First-principles data

Ti4AuAsO2 (space group P-6m2) by r2SCAN meta-GGA → density of states within about 0.2 eV of the Fermi level 0.443 states/eV per atom
tetragonal Sc$_4$Au$_6$CuAg (space group I4mm) by GGA-PBEsol → volume 17 Å³/atom